| compound | space group | theory | wavelength at the reflectance minimum [nm] | reflectance at the dip [%] |
|---|---|---|---|---|
| Rh2HfIn | Fm-3m | r2SCAN | 540 | 36 |